Calculated properties

## sapphire (Al₂O₃), complex formed by a substitutional Hf impurity at the Al site and a substitutional C impurity at the O site (Hf_Al–C_O), charge 0, spin 1/2, about C1 symmetry, nucleus: C with 3 Al at 1.91 to 2.01 Å and 1 Hf at 2.05 Å, part of the defect and with the most spin
r2SCAN on HSE06 geometries results
atomic spin population (Voronoi partitioning): 0.738 electrons

## ordered Hf₀.₅Zr₀.₅O₂ [Pc], complex formed by a substitutional F impurity at the O site and a substitutional F impurity at the O site (F_O–F_O), polar orthorhombic phase, Hf and Zr in alternate (001) planes, charge -1, spin 1/2, on the O site with 1 Hf and 2 Zr at a mean 2.11 Å and the O site with 1 Hf and 2 Zr at a mean 2.11 Å, about C1 symmetry, nucleus: Hf with 7 O at 2.04 to 2.23 Å, 3.5 Å from the atom with the most spin
HSE06 results
remark: this charge is never the stable one
atomic spin population (Voronoi partitioning): 0.058 electrons
l = 1 component of the spin population in the atom's PAW sphere: 0.001 electrons
d-projected spin magnetization within the atom's PAW sphere: 0.040 electrons

## InGaZnO4 [P2/m], Mn on Ga's site, Ga and Zn ordered in rows, charge -1, spin 5/2, about Cs symmetry, nucleus: Ga with 5 O at 1.84 to 2.22 Å, 3.33 Å from the atom with the most spin, mean of 2 alike
DD-PBE0 on HSE06 geometries results
atomic spin population (Voronoi partitioning): 0.005 electrons

## zinc-blende SiGe [F-43m], Hg on Si's site, an ordered alloy, charge -1, spin 1/2, about Cs symmetry, nucleus: Ge with 4 Si at 2.39 to 2.40 Å, 3.82 Å from the atom with the most spin
DD-PBE0 on HSE06 geometries results
remark: sensitive to the k-mesh
atomic spin population (Voronoi partitioning): 0.027 electrons

## monoclinic HfO2 [P21/c], In on Hf's site next to Zr on Hf's site, charge +1, spin 1, about C1 symmetry, nucleus: Hf with 7 O at 2.07 to 2.19 Å, 3.71 Å from the atom with the most spin
HSE06 results
atomic spin population (Voronoi partitioning): -0.018 electrons
s-projected spin magnetization within the atom's PAW sphere: -0.001 electrons
l = 1 component of the spin population in the atom's PAW sphere: -0.001 electrons
d-projected spin magnetization within the atom's PAW sphere: -0.018 electrons

## 4H-SiC [P6₃mc], complex formed by interstitial O and a substitutional Ti impurity at the Si site (Oᵢ–Ti_Si), 4H polytype, charge -1, spin 1/2, on the quasi-cubic site of Si, about Cs symmetry, nucleus: Si with 4 C at 1.87 to 1.89 Å, 5.21 Å from the atom with the most spin
r2SCAN on HSE06 geometries results
remark: this charge is never the stable one; sensitive to the k-mesh
atomic spin population (Voronoi partitioning): 0.008 electrons

## rutile TiO₂ [P4₂/mnm], substitutional Mn impurity at the Ti site (Mn_Ti), charge +1, spin 2, about C1 symmetry, nucleus: Ti with 6 O at 1.91 to 2.07 Å, 2.92 Å from the atom with the most spin, mean of 2 alike
r2SCAN on HSE06 geometries results
remark: a lower, rearranged state exists
atomic spin population (Voronoi partitioning): 0.001 electrons

## monoclinic ZrO₂, complex formed by a vacancy on the O sublattice and a substitutional Nb impurity at the Zr site (V_O–Nb_Zr), charge 0, spin 1/2, on the O site with 4 Zr at a mean 2.21 Å, about C1 symmetry, nucleus: Zr with 7 O at 2.05 to 2.28 Å, 3.41 Å from the atom with the most spin
HSE06 results
atomic spin population (Voronoi partitioning): 0.007 electrons
s-projected spin magnetization within the atom's PAW sphere: 0.001 electrons
d-projected spin magnetization within the atom's PAW sphere: 0.005 electrons